{"compound": "cubic yttrium oxide", "system": "vacancy on the O sublattice, charge +1, spin 1/2, about C1 symmetry, nucleus: O with 4 Y at 2.24 to 2.34 Å, 2.31 Å from the atom with the most spin", "method": "r²SCAN on HSE06 geometries", "remark": "in a test radical the isotropic part was over 25% off the all-electron value", "isotropic ¹⁷O hyperfine constant A_iso [MHz]": -8.39, "axial component of the ¹⁷O hyperfine tensor, (A∥ − A_iso)/2 [MHz]": -2.03}
{"compound": "a free-standing (011) film of 8 cation layers cut from monoclinic (P21/c) Hf0.5Zr0.5O2", "system": "Hf and Zr in alternate planes, with 2 H2O taken up on each face per 38 Å² cell", "method": "r²SCAN+rVV10", "remark": "the same calculation in HSE06 missed its lab check; sensitive to the arrangement of H; the k-mesh can miss a band edge", "bulk-referenced ionization potential on the side with the higher vacuum level [eV]": 6.83, "E_vac − E_VBM(bulk) on the side with the lower vacuum level [eV]": 6.71}
{"compound": "GeSi3", "space_group": "P-4m2", "system": "Cu on Si's site, an ordered alloy, on the 2g site with 2 Si + 2 Ge neighbours at a mean 2.38 Å, with the pure elements as reservoirs", "method": "r²SCAN with HSE06 band edges", "remark": "not checked against measurements", "defect formation energy with E_F halfway between the VBM and CBM [eV]": 2.29, "energetically most favorable charge state, Fermi level halfway between VBM and CBM [e]": -1}
{"compound": "single Sb adatom on monolayer MoS2", "system": "not reacted with the substrate", "method": "DFT-PBEsol", "remark": "the same calculation in r2SCAN+rVV10 missed its lab check", "−E_ads, relative to the free atom (positive for stable adsorption) [eV]": 0.47}
{"compound": "periclase (magnesium oxide)", "system": "P substituting for O, ground-state configuration in each charge state", "method": "DFT-r2SCAN", "remark": "the supercell may bias an open shell's anisotropy; not checked against measurements", "strain derivative of the formation energy in charge state 0 under tensile biaxial strain in the (001) plane [meV/%]": -301, "strain derivative of the defect formation energy for uniaxial stress along [110] (tensile strain positive), charge state 0, minimum over defect orientations [meV/%]": -172, "rate of change of the formation energy with uniaxial-stress tensile strain along [110], q = 0, highest value over orientations [meV/%]": -114}
{"compound": "MoS2 (2H polytype, P63/mmc) containing 7.7×10²⁰ V atoms per cm³ on 4.17% of its Mo lattice sites", "system": "layered bulk, neutral dopants in a periodic supercell, undoped r2SCAN+rVV10 lattice parameters, without SOC", "method": "r²SCAN on r²SCAN+rVV10 geometries", "remark": "the same calculation in HSE06 missed its lab check", "rigid-band optical mass of the undoped host at the same hole density [mₑ]": 0.858, "ħω_p (unscreened, undoped host in the RBA, equal hole density) [eV]": 1.11}
{"compound": "gaseous tris(dimethylamino)arsine (As(NMe2)3)", "system": "As atom (bonded to 3 N), isolated molecule", "method": "HSE06 ΔSCF on r²SCAN+rVV10 geometries", "remark": "its lab check passed, but lacked some of these elements; its calibration, in a metal, may not carry over", "As 3d5/2 ionization potential (IP, relative to vacuum, aligned to one experimental line) [eV]": 48.22}
{"compound": "diamond-cubic germanium", "system": "H at a substitutional site, using elemental reference phases for the atomic chemical potentials", "method": "DFT-HSE06", "remark": "an unsure finite-size correction; not checked against measurements", "defect formation energy with E_F halfway between the VBM and CBM [eV]": 2.64, "energetically most favorable charge state, Fermi level halfway between VBM and CBM [e]": -1, "E_f(q = 0, E_F = E_VBM) [eV]": 2.87, "E_f(q = -1, E_F = E_VBM) [eV]": 3.02, "E_f(q = -2, E_F = E_VBM) [eV]": 3.40, "E_f(q = -3, E_F = E_VBM) [eV]": 3.98}
{"compound": "low-density a-InGaZnO4 (ρ = 5.53 g/cm³)", "system": "Ga atom (bonded to 4 O; to 5 O without the defect; 2.34 Å from the defect) at an O vacancy (charge 0; the missing O was bonded to 1 In, 2 Ga and 1 Zn; nearest metals Zn at 1.5 Å, Ga at 1.7 Å, Ga at 2.3 Å, In at 2.4 Å and Ga at 3.7 Å)", "method": "LAK on r²SCAN geometries", "remark": "such values missed their lab check; a learned potential made the glass", "NQCC C_Q for Ga-71 [MHz]": 17.8}
{"compound": "B–O bond scission by HF(aq) in the BF2-OSi(OH)3 cluster model of borosilicate glass", "system": "with 3 extra explicit water molecules and 1 M etchant, via an associative route", "method": "r²SCAN-D4/SMD//B3LYP-D4", "remark": "this method missed its lab check", "ΔG_RC relative to isolated reactants (T = 25 °C) [kJ/mol]": 7.9, "Gibbs energy of the addition intermediate at 25 °C measured from the isolated reactants [kJ/mol]": -51.8, "ΔG of the product complex vs. separated reactants (25 °C) [kJ/mol]": -44.0}
{"compound": "amorphous oxide of In and Ga in the atomic ratio 1:1", "system": "O atom (neighbours Ga at 1.82 Å (which has 4 O), Ga at 1.90 Å (3 O), In at 2.14 Å (4 O); 2.92 Å from the defect) at an O vacancy (charge +1; the missing O was bonded to 3 Ga; nearest metals Ga at 1.9 Å, Ga at 2.1 Å, Ga at 2.3 Å, Ga at 3.3 Å and In at 3.4 Å)", "method": "DFT-r2SCAN", "remark": "not checked against measurements; a learned potential made the glass; the structure isn't a minimum in HSE06; it may ionize in a larger cell; this form is never the stable one in HSE06", "isotropic ¹⁷O hyperfine constant a_iso [MHz]": -70.0, "smallest-magnitude principal component of the oxygen-17 hyperfine interaction [MHz]": -62.1, "principal ¹⁷O HFCC (middle in magnitude) [MHz]": -62.3, "principal ¹⁷O hyperfine coupling constant of largest magnitude [MHz]": -85.7}
{"compound": "Fd-3m Ge_(1−x)B_x with x = 1.56% (6.8×10²⁰ substitutional B atoms per cm³)", "system": "periodic dopants in charge state q = 0, undoped lattice parameters from r2SCAN, w/o SOC, CB edge taken as E_c(L)", "method": "HSE06 on r²SCAN geometries", "remark": "not checked against measurements", "E_V − E_F (undoped host with the same number of holes in jellium) [eV]": 0.326}
{"compound": "amorphous In-Ga-Zn oxide (In:Ga:Zn = 1:1:4)", "system": "In atom (neighbours O at 2.08, 2.10, 2.14, 2.18 and 2.41 Å; nearest metal Zn at 3.23 Å; 2.12 Å from the defect) at an O vacancy (charge +2; the missing O was bonded to 1 In, 1 Ga and 1 Zn; nearest metals Ga at 1.9 Å, In at 2.1 Å, Zn at 2.3 Å, Zn at 3.2 Å and Zn at 3.3 Å)", "method": "r²SCAN ΔSCF", "remark": "not checked against measurements; a learned potential made the glass; includes a lasting rearrangement of the glass; without the cell's charged background, about 0.2 eV higher per unit of positive charge", "In 3d BE shift vs. mean In BE of the defect-free film [eV]": 0.47}
{"compound": "amorphous SiO2 with 4.1×10¹⁴ OH/cm²", "system": "reaction O-[C4H12NSi]* + HfCp2Me2 → O-Hf(C5H5)2Me* + [C4H12NSi]Me (HfCp2Me2 = bis(cyclopentadienyl)dimethylhafnium) at a full inhibitor layer of bis(dimethylamino)dimethylsilane (bound by SiMe2(NMe2)2 + H* → SiC4H12N* + C2H7N; 2.1 per nm²), less one molecule per cell,, 1.45 nm² slab cell, gas phase at 10 Pa", "method": "transition-state theory on HSE06-D3(BJ)//r²SCAN+rVV10", "remark": "not checked against measurements; a higher saddle may lie on the way; from a constrained structure, not a true saddle; one patch of a glass that a learned potential made; the reference layer relaxed to a lower form; the slab has a lower form; with estimated vibrations", "log10(net TOF / s⁻¹) at 150 °C, without competing reactions": -28.2, "log10(net TOF / s⁻¹) at 250 °C, without competing reactions": -23.2, "log10(net TOF / s⁻¹) at 350 °C, without competing reactions": -19.7}
{"compound": "Mo in place of one Ni atom in the top plane of the Ni-terminated δ-Ni2Si(100) surface", "system": "axes b < a < c", "method": "r²SCAN+rVV10 on rescaled rev-vdW-DF2 geometries", "remark": "the same calculation in rev-vdW-DF2 missed its lab check on pure metals; the clean slab may be magnetic", "Mo-for-Ni substitutional energy E_subst (reference states: pure solid Mo, pure ferromagnetic solid Ni) [eV]": 1.73}
{"compound": "Al3Ni2", "space_group": "P-3m1", "system": "(10-11)-oriented surface, outer planes as cut: Al/Al2/Ni/Ni at depths of 0.0/0.1/1.4/1.5 Å, axes: 4.0 × 4.0 × 4.9 Å", "method": "optB88-vdW//rev-vdW-DF2", "remark": "not checked against measurements", "E_surf (at mid-range chemical potentials) [J/m2]": 1.56}
{"compound": "titanium trialuminide", "space_group": "I4/mmm", "system": "vacancy-mediated Si diffusion, Al-substitutional, in a pair with V_Al, rich limits at Δμ_i = 0 or zero vacancy formation energy, whichever is reached first, without other compounds", "method": "optB86b-vdW on r²SCAN geometries", "remark": "the same calculation in r2SCAN missed its lab check; an upper bound; diffusion in real samples may be far faster", "diffusion activation energy at the equilibrium vacancy concentration under Ti-rich conditions [eV]": 2.67, "diffusion activation energy at the equilibrium vacancy concentration under Al-rich conditions [eV]": 3.21}
{"compound": "gaseous BiH3⁺", "system": "doublet, rearranged, cation of: bismuth trihydride", "method": "ωB97X-D3(BJ)", "minimum Bi-H distance [angstrom]": 1.772}
{"compound": "the reaction CH3CHCH2* → CH3CHCH* + H* on Co(0001)", "method": "harmonic transition-state theory on RPBE//rev-vdW-DF2", "log₁₀ of the forward rate constant k_f (s⁻¹) at 200 °C": 8.4, "log₁₀ of the forward rate constant k_f (s⁻¹) at 300 °C": 9.3, "log₁₀ of the forward rate constant k_f (s⁻¹) at 400 °C": 9.9, "log10 of the reverse rate constant in s⁻¹ at 300 °C, per site at unit coverages": 8.5, "log10 of the reaction probability per gas-surface collision at 300 °C": -7.8}
{"compound": "Gd+Ta co-substituted HfO2 with the tetragonal P42/nmc structure (cation-site fractions: 3.12% Gd, 3.12% Ta)", "system": "0 GPa, Hf30GdTaO64 quasirandom supercell, single configuration", "method": "DFT-PBEsol", "remark": "the same calculation in r2SCAN+rVV10 missed its lab check; the tetragonal cell is distorted, and is tetragonal only on average; the cell is held, and may deform if free; linear only in small fields; the atoms moved further after the cell was relaxed, which leaves some stress", "mean strain-clamped static permittivity, electronic plus ionic": 61.5, "lowest principal clamped static permittivity ε^S": 19.7, "intermediate principal clamped static permittivity ε^S": 70.9, "maximum principal static dielectric constant, strain-clamped": 94.1}
{"compound": "hydroxylated hexagonal La2O3(0001) surface at a coverage of 10.0 OH nm⁻²", "system": "surface O atom (bonded to H and 3 La; 0.3 Å below the surface's top heavy atom; one of 10 alike)", "method": "r²SCAN on r²SCAN+rVV10 geometries", "remark": "one of several forms of this termination; the surface is metastable, as it has a lower form; a little less sure, as it converged slowly", "Bader atomic charge q(O) in the core-hole final state, hole charge counted [e]": -0.83}
{"compound": "aqueous cleavage of the P-O bond of PO(OH)2-OSi(OH)3 (a cluster model of phosphosilicate glass) by HF with H3O⁺", "system": "reactants plus 3 explicit H2O, preformed etchant complex conc. 1 M, associative mechanism", "method": "ωB97M-V/C-PCM//B3LYP-D4", "remark": "this method missed its lab check; the change with temperature is unreliable", "log10 of the Eyring rate constant per bond (s⁻¹) at 80 °C and 1 M preassociated etchant": -3.5}
{"compound": "amorphous MoO3 with an OH density of 4.1 nm⁻², as a model of native Mo oxide", "system": "reaction O-[C6H11]* + MoO2Cl2 → O-MoO2Cl* + [C6H11]Cl at a full inhibitor layer of 3-hexyne (bound by hexyne + H* → C6H11*; 2.7 per nm²), less one molecule per cell,, 1.46 nm² slab cell, gas phase at 10 Pa", "method": "transition-state theory on optB88-vdW//r²SCAN+rVV10", "remark": "not checked against measurements; an unconfirmed saddle; one patch of a glass that a learned potential made; with estimated vibrations", "common logarithm of the forward reaction rate coefficient (per second, from the adsorbed state) at 400 °C": -2.7}
{"compound": "decomposition of chemisorbed or physisorbed Al(CH3)ClF to surface-bound Al(CH3)Cl and F on Al/Rh-terminated RhAl(110)", "method": "rev-vdW-DF2", "Al–F distance in the transition state, breaking bond [angstrom]": 3.12, "magnitude of the imaginary frequency at the transition state in the rigid-slab approximation [cm-1]": 71, "net QTAIM charge on the adsorbate in the transition state [e]": -0.40, "zero-point energy correction to the forward activation energy [eV]": -0.03}
{"compound": "fluorinated α-Al2O3(0001) with 15.3 F/nm²", "system": "reaction AlH3* → Al vacancy + AlH3(g) at a top Al atom (originally bonded to 3 O and 3 F), 1.37 nm² supercell", "method": "ωB97M-V//r²SCAN+rVV10", "remark": "not checked against measurements", "E_des(etch product) [eV]": 3.38}
{"compound": "ZrCp(NMe2)3 adsorbed on β-Si3N4(0001) with 6.0 OH and 6.0 NH per nm²", "system": "molecular adsorption, coverage 0.67 nm⁻²", "method": "rev-vdW-DF2//r²SCAN+rVV10", "remark": "not checked against measurements; the surface is metastable, as it has a lower form; at best metastable, as a reacted form is lower in r2SCAN+rVV10", "adsorption energy E_ads (negative = exothermic) [eV]": -0.61}
{"compound": "gas-phase reaction Zr2Br8 → 2 ZrBr4", "method": "ωB97M-V//PBE0-D3(BJ)", "remark": "not checked against measurements", "reaction enthalpy for dissociation at 298 K [kJ/mol]": 34.4}
{"compound": "oxygen vacancy (V_O) in the vicinity of the β-Ga2O3(-201)/amorphous Al2O3 interface", "system": "0.8 Å into the β-Ga2O3 from interface 2, at a site bonded to 3 Ga, Fermi level at the VBM of β-Ga2O3, against O2 molecules", "method": "HISS", "remark": "one site in one model; includes a wider rearrangement of the stack; not checked against measurements", "defect formation energy in charge state +2 [eV]": -3.03}
{"compound": "hydrogenated amorphous silicon nitride (SiN:H) with 20% H (modelled as Si44N62H26)", "system": "one Kr atom, at one cell's bottleneck, in a ring of 8 Si and 8 N atoms, centred 1.32 Å from the nearest atom of the undisturbed glass, closest contact Kr to H 2.33 Å, at the transition state", "method": "r²SCAN+rVV10", "remark": "the glass is a bond-switching model", "highest harmonic normal-mode frequency of the gas species with the glass network fixed [cm-1]": 240, "2nd highest guest harmonic frequency in the frozen-host approximation [cm-1]": 160}
{"compound": "O-vacancy center near the interface of a nitrided SiO2 gate dielectric on polar-oriented 4H-SiC", "system": "d = 4.6 Å into a-SiO2 from interface #1, 4H-SiC(0001) (Si face)/SiO2 (nitrided), site CN = 2 (Si)", "method": "TASK", "remark": "one site in one model; a metastable level in HSE06; the same calculation in HSE06 missed its lab check", "+2/+1 CTL referenced to the 4H-SiC VBM [eV]": 0.10}
{"compound": "gas-phase dissociation Al(nPr)Cl2 → AlCl2 + nPr", "method": "ωB97M-V//ωB97X-D3(BJ)", "remark": "not checked against measurements", "bond dissociation energy D_0 [eV]": 3.46}
{"compound": "w-GaN:La with La at 33.3% of cation sites", "system": "single-domain (0001) epitaxial film, -2% biaxial strain, alloy modeled by one Ga32La16N48 SQS", "method": "DFT-PBEsol", "remark": "the same calculation in r2SCAN+rVV10 missed its lab check; functionals disagree widely", "piezoelectric modulus d33,f of a laterally clamped film along the surface normal [pm/V]": 1.27}